DFT results

CuScCl4 (P2/m) | LDA (remark: doubtful) | hole mass (harmonic mean over directions): 2.021 m_e
W4Mo3 (Fmm2), +2% uniaxial strain along [010] | EAM (force field) | volume: 15.9 Å³ per atom
NiHf₂ (Fm-3m, No. 225) | MACE-MPA-0 (machine-learned potential) | energy of formation: 0.01 eV per atom
LuBiSc₂O₆ (R32, No. 155) | r²SCAN | hole mass (harmonic mean over directions): 2.941 m_e
InGa2AlSb4 (Cm) | PET-MAD-S 1.6 (machine-learned potential) (remark: without LO-TO splitting) | top optical phonon: 310 cm⁻¹
cubic BaCl₂ | RPBE | mean electron mass: 0.37 electron masses
HfTe₂ (P-3m1, No. 164) | r²SCAN | density of states within about 0.2 eV of the Fermi level: 0.223 states/eV per atom | mean Fermi velocity: 4.716 10⁵ m/s
TlNaCl2 (P4/mmm) | GGA-PBEsol | static permittivity: 36.2
Sb₄SeTe₅, ultrathin sheet, +1% in-plane biaxial strain | GGA-PBE | energy relative to the unstrained cell: 1.397 meV/atom | mean in-plane stress, positive in tension: 0.729 N/m
Si₃C (P3m1, No. 156), 1.5 GPa | GGA-PBE | density of states within about 0.4 eV of the Fermi level: 0.238 states/eV per atom
MgAl₂HfO₆ (R32, No. 155) | LDA | hole mass (harmonic mean over directions): 0.817 m_e
Na₆AsBi (P-6m2, No. 187) | PW91 | volume: 28.9 Å³ per atom
Al₂PAs (P-4m2, No. 115) | r²SCAN | lowest optical phonon at the zone centre (negative if imaginary): 130.7 cm⁻¹ | mean electronic relative permittivity: 7.752
LaYNb₂O₈ (C2, No. 5) | GGA-PBE (remark: doubtful) | hole mass (harmonic mean over directions): 1.778 m_e
OsSe2 (Pnnm), on the lattice of FeSe2 | GGA-PBEsol | mean distance to the nearest neighbour: 2.344 Å | mean distance from the Os site to its 6 nearest neighbours: 2.357 Å
NaLi2CuHfSe4 (P-42m) | rVV10 (remark: doubtful) | hole mass (harmonic mean over directions): 1.712 m_e
BaSrZrTiO₆ (Pmm2, No. 25) | LDA | energy of formation: -3.63 eV per atom
Na₂Ni₂CS (P4mm, No. 99), -1% isotropic strain within the (001) plane | GGA-PBEsol | strain normal to the (001) plane: 1.262 %
C, sheet, +1.5% uniaxial strain in its plane, at right angles to a shortest lattice vector | PET-MAD-S 1.6 (machine-learned potential) | energy relative to the unstrained cell: 5.228 meV/atom | uniaxial stress, positive in tension: 4.270 N/m
CoAl (R-3m), -1% biaxial strain in the (0001) plane | r2SCAN+rVV10 | density of states within about 0.2 eV of the Fermi level: 0.599 states/eV per atom | mean Fermi velocity: 3.519 10⁵ m/s | spin polarisation near the Fermi level: -48.51 % | largest spin moment on one atom: 1.782 μB
Eu4BC4 (Pbam) | PBE+U | net moment: 3.30 μB per atom
MoTaTe₄ (P-6m2, No. 187) | LDA+SOC | density of states within about 0.2 eV of the Fermi level: 0.497 states/eV per atom
h-BN, -0.75% uniaxial strain parallel to [0001] | rev-vdW-DF2 | mean transverse strain: -0.002 %
YScO₃ (P6₃/mmc, No. 194) | PET-OMat-S+D3(BJ) (machine-learned potential) | volume: 13.5 Å³ per atom